Simulation summary

formula; system; functional; shortest Cu–Cu bond length [Å]; maximum Cu–Cu bond length [Å]; bond length between surface Cu and adsorbate O [Å]
adsorbate-free Cu (111) facet; "surface Cu atom (bonded to 9 Cu, and to O of the adsorbate; 0.1 Å above the adsorbate-free surface's top heavy atom) beside intact adsorbed SiPh(OMe)3, surface coverage 0.67 nm⁻²"; r2SCAN+rVV10; 2.52; 2.57; 2.33